{"compound": "reaction Rh(acac)(cod)* → Rh(acac)* + cod* on Rh(111) precovered with 10.2 Si per nm²", "system": "1.57 nm² cell, acac: acetylacetonate, cod: 1,5-cyclooctadiene", "method": "rev-vdW-DF2", "remark": "this method missed its lab check on clean surfaces' barriers; a bond is so stretched that an adsorbate may be little more than its pieces; an adsorbed state may be short-lived; the barrier may be far too high, as the path may not begin at the reactant's lowest pose; the surface itself rearranges; only an estimate, as no saddle converged", "activation barrier from the adsorbed reactant [eV]": 1.75}
{"compound": "one rhodium atom on free-standing monolayer 1H-MoSe2 with one molybdenum vacancy", "system": "where the atom settles on the sheet", "method": "r2SCAN+rVV10", "Bader charge of Rh [e]": 0.19, "Hirshfeld moment of Rh [μB]": 0.05, "net spin moment [μB]": 3, "shortest Rh-Se distance [Å]": 2.28}
{"compound": "beta-silicon nitride", "space_group": "P63/m, #176", "system": "defect pair of a substitutional carbon impurity at the nitrogen site and a substitutional carbon impurity at the silicon site, charge 0, spin 1/2, on the N site with 3 Si at a mean 1.73 Å, about Cs symmetry, nucleus: Si with 4 N at 1.72 to 1.77 Å, 4.03 Å from the atom with the most spin, mean of 2 alike", "method": "DFT-HSE06", "remark": "the isotropic part lacks core polarization", "isotropic ²⁹Si hyperfine coupling a [MHz]": -3.96, "axial ²⁹Si hyperfine coupling b (A∥ = a + 2b) [MHz]": -0.65}
{"compound": "amorphous Ga-Zn oxide (Ga:Zn = 1:2)", "system": "Zn atom (with a share of the trapped electrons; neighbours O at 1.95, 1.99 and 2.17 Å; nearest metal Zn at 2.49 Å; 1.84 Å from the defect) at an O vacancy (charge 0; the missing O was bonded to 4 Zn; nearest metals Zn at 1.5 Å, Zn at 1.5 Å, Zn at 1.8 Å, Ga at 2.9 Å and Zn at 3.0 Å)", "method": "DFT-r2SCAN", "remark": "not checked against measurements; a learned potential made the glass; with the core hole its sign may differ", "initial-state Zn 1s binding-energy shift (relative to its element's mean in the defect-free film) [eV]": 0.41, "initial-state Zn 1s binding-energy shift (relative to the same atom without the defect) [eV]": 0.58}
{"compound": "O(2×2)/Ru(0001) surface with hcp-site O at 1/4 ML coverage", "system": "C atom (bonded to 3 H and S) of intact adsorbed MeSO3H, adsorbate coverage of 0.99 per nm²", "method": "PBEsol ΔSCF on r2SCAN+rVV10 geometries", "remark": "its lab check passed, but had no case like this; at best metastable, as a reacted form is lower", "core-level C 1s binding energy (from the Fermi level, calibrated to one measured line) [eV]": 285.28}
{"compound": "In-Ga-Zn oxide (amorphous, 2:1:2 metal atomic ratio)", "system": "O atom (bonded to 1 In, 1 Ga and 2 Zn at 1.97 to 2.19 Å), defect-free, melt-quenched sample 3", "method": "r2SCAN with semicore states", "remark": "such values missed their lab check; a learned potential made the glass", "quadrupole coupling C_Q of ¹⁷O [MHz]": 3.64}
{"compound": "AlBr2I(a) → AlBr2(a) + I(a) on the Al-terminated (110) face of Al3Ti", "method": "RPBE//rev-vdW-DF2", "remark": "this method puts whole depositions too far uphill", "reaction energy (each species adsorbed separately) [eV]": -0.09}
{"compound": "bare W(110) versus amorphous Si3N4 with 4.3 NH2 and 4.3 NH per nm²", "system": "initial uptake of Mo(CO)6 after the inhibitor (dimethylamino)trimethylsilane (100 Pa; a full layer wherever it stays), precursor at 10 Pa", "method": "transition-state theory on r2SCAN+rVV10 (no better than guessing on published processes)", "remark": "this method missed its lab check on sticking probabilities; first steps on ideal surfaces, not a film's selectivity; one patch of a glass that a learned potential made; the slab has a lower form; this approach missed its lab check on selectivity; uptake on W(110) is rough", "log10 of the uptake rate on W(110) over that on Si3N4 (150 °C)": 11.6, "log10 of the uptake rate on W(110) over that on Si3N4 (250 °C)": 9.4, "log10 of the uptake rate on W(110) over that on Si3N4 (350 °C)": 7.6}
{"compound": "low-density amorphous structure of InGaZnO4 at 4.75 grams per cubic centimetre", "system": "O atom (bonded to 2 Ga and 1 Zn at 1.85 to 2.22 Å), defect-free, melt-quenched sample 5", "method": "r2SCAN with semicore states", "remark": "such values missed their lab check; a learned potential made the glass", "quadrupole coupling C_Q of ¹⁷O [MHz]": 6.04}
{"compound": "monoclinic hafnia", "system": "defect pair of a substitutional aluminum impurity at the hafnium site and hydrogen in an interstitial position, charge +1, spin 1/2, about C1 symmetry, nucleus: Al with 6 O at 1.87 to 2.18 Å, part of the defect, 2.93 Å from the atom with the most spin", "method": "DFT-HSE06", "remark": "a lower, rearranged state exists; the isotropic part lacks core polarization", "principal ²⁷Al hyperfine value (smallest in size) [MHz]": -0.79, "principal ²⁷Al hyperfine value (middle in size) [MHz]": -2.22, "principal ²⁷Al hyperfine value (largest in size) [MHz]": -2.50}
{"compound": "gas-phase electron-impact dissociative ionization RhF2(NH2) + e⁻ → NH2⁺ + RhF2 + 2e⁻", "method": "ωB97M-V//ωB97X-D3(BJ)", "remark": "not checked against measurements; a ground state's spin is unsure", "thermochemical threshold energy at 0 K [eV]": 12.90}
{"compound": "F atom transfer from adsorbed SiFCH3 to the Si-terminated (112) surface of tetragonal MoSi2, leaving SiCH3*", "method": "harmonic transition-state theory on RPBE//rev-vdW-DF2", "remark": "the surface itself rearranges; a lower minimum than the products' lies just after the saddle", "log10 of the backward rate constant in s⁻¹ (300 °C, per site at unit coverages)": 3.2}
{"compound": "gas-phase dissociation Ge(NMe2)⁻ → Ge + NMe2⁻", "method": "ωB97M-V//ωB97X-D3(BJ)", "remark": "not checked against measurements; a ground state's spin is unsure; an atom's spin-orbit lowering may be too small", "dissociation energy at 0 K [eV]": 2.93}
{"compound": "reactant-side complex (gas-phase protolysis, MoO2Cl2 + N2H4 → MoO2(NH2NH)Cl + HCl)", "system": "spin singlet", "method": "ωB97X-D3(BJ)", "Mo-Cl distance (bond that the reaction breaks) [Å]": 2.34, "Mo-Cl Mayer bond order (bond that the reaction breaks)": 0.90, "H-N distance (bond that the reaction breaks) [Å]": 1.02, "H-N Mayer bond order (bond that the reaction breaks)": 0.95, "Mo-N distance (bond that the reaction forms) [Å]": 2.26, "Mo-N Mayer bond order (bond that the reaction forms)": 0.53}
{"compound": "bare Si(100), with buckled dimers (p(2×2))", "system": "surface Si atom (bonded to 3 Si, and to S of the adsorbate; 0.2 Å below the adsorbate-free surface's top heavy atom) beside reacted MeSH (split into CH3S (on Si) and H (on Si)), coverage 0.85 per nm²", "method": "r2SCAN ΔSCF on r2SCAN+rVV10 geometries", "remark": "its lab check passed, but had no case like this; other products may be lower", "core-level Si 2p3/2 binding energy (from the vacuum level of the adsorbate-free surface, calibrated to one measured line) [eV]": 104.87, "core-level Si 2p3/2 binding-energy shift (relative to the substrate's own line) [eV]": 0.63, "initial-state part of the Si 2p3/2 shift (relative to the substrate's own line) [eV]": 0.45, "final-state (screening) part of the Si 2p3/2 shift (relative to the substrate's own line) [eV]": 0.18}
{"compound": "clean Si-Co-Si trilayer-terminated CoSi2(111)", "system": "intact adsorbed pyrrole, adsorbate coverage of 0.91 per nm²", "method": "r2SCAN on r2SCAN+rVV10 geometries", "work function with the adsorbate [eV]": 4.16}
{"compound": "In-Ga-Zn oxide (amorphous, 4:2:3 metal atomic ratio)", "system": "Ga atom (neighbours O at 1.82, 1.91 and 1.95 Å; H at 1.57 Å; nearest metal Zn at 2.97 Å; 1.57 Å from the defect) at an O vacancy holding one H (charge -1; as H on metal; the missing O was bonded to 1 In, 1 Ga and 1 Zn; nearest metals Zn at 1.8 Å, In at 1.8 Å, In at 2.8 Å, In at 2.9 Å and Ga at 3.1 Å)", "method": "HSE06 on r2SCAN geometries", "remark": "such values missed their lab check; a learned potential made the glass; metals trap two of the electrons, and in HSE06 such forms are almost never as stable as charge +1", "quadrupole coupling C_Q of ⁷¹Ga [MHz]": -25.0, "field-gradient asymmetry η": 0.80}
{"compound": "clean Si(001)-2x1", "system": "reaction SiH3Cl(g) → SiH2Cl* + H* (dissociative adsorption) at neighbouring atoms of two dimers in one row (bare Ge and bare Ge), in-plane supercell area 2.36 nm²", "method": "r2SCAN+rVV10", "remark": "a state with two lone dangling bonds may have a lower, spin-polarized form", "zero-point correction to the reaction energy (from the separated reactants to the product) [eV]": 0.03}
{"compound": "aqueous CH4N2O", "system": "singlet; ligand, in any protonation state: urea", "method": "ωB97M-V/SMD//B3LYP-D4 with no outer waters", "HOMO energy [eV]": -10.119, "LUMO energy (may be a diffuse state) [eV]": 1.067, "continuum solvation energy [kJ/mol]": -63.9, "dipole moment [D]": 6.55}
{"compound": "In-Ga-Zn oxide (amorphous, 2:1:1 metal atomic ratio)", "system": "In atom (neighbours O at 2.08, 2.12, 2.18, 2.30, 2.31 and 2.36 Å; nearest metal Ga at 3.01 Å; 2.6 Å from the defect) at interstitial H (charge +1; as a hydroxyl; nearest metals In at 2.6 Å, In at 2.8 Å, Ga at 2.8 Å, In at 2.9 Å and Ga at 3.1 Å)", "method": "LAK ΔSCF on r2SCAN geometries", "remark": "not checked against measurements; a learned potential made the glass; without the cell's charged background, about 0.2 eV higher per unit of positive charge", "core-level In 3d binding-energy shift (relative to its element's mean in the defect-free film) [eV]": 0.67}
{"compound": "substitutional N on an O site with added H near the amorphous HfO2/amorphous InGaZn4O7 interface", "system": "z = 0.5 Å into amorphous InGaZn4O7, with z = 0 at interface 1", "method": "DFT-HSE06", "remark": "one site in one model; its depth differs with its charge; the passivant doesn't stay bonded at the defect; a nearby site is lower; a lower state of another sort isn't counted; includes a wider rearrangement of the stack; not checked against measurements", "passivation reaction energy (negative if exothermic) exchanging atoms with H2 molecules (Fermi level at mid-gap of amorphous InGaZn4O7) [eV]": -2.72}
{"compound": "the gas-phase dissociative ionization e⁻ + SnF4(AsH3) → SnF4 + AsH3⁺ + 2 e⁻", "method": "r2SCAN-D4//ωB97X-D3(BJ)", "remark": "not checked against measurements", "thermochemical threshold energy at 0 K [eV]": 10.20}
{"compound": "B_Si at the (011) twin boundary of MnP-type NiSi", "system": "lowest-energy site, one solute atom per 0.66 nm²", "method": "DFT-r2SCAN", "shortest B-Ni distance from the solute [Å]": 2.06, "shortest B-Si distance from the solute [Å]": 2.47, "Bader charge of the B solute [e]": -0.17, "Voronoi volume of the B solute [Å³]": 10.7}
{"compound": "one O2 molecule on a suspended pristine bilayer of hexagonal SiO2", "method": "transition-state theory on HSE06-D3(BJ) on r2SCAN+rVV10 geometries", "remark": "not checked against measurements; rough, by a factor of ten or more; no tunnelling", "log10 of the rate of crossing the barrier through the sheet in s⁻¹ (per opening, from the gas at 1 bar, 25 °C)": -4.8, "log10 of the rate of crossing the barrier through the sheet in s⁻¹ (per opening, from the gas at 1 bar, 400 °C)": 0.7}